DFT results

Fe1 O6 Si2 in C2/c, monoclinic (double counting: following, bands: pbesol, kelvin: 600) was studied in PBEsol+DMFT at 600 K, where its magnetic-ion contribution to the states at the poorer edge of that gap equals 48 %.